{"formula": "FHfN", "sg": "F-43m", "xc": "PBE", "effective mass of electrons [m_e]": 1.15}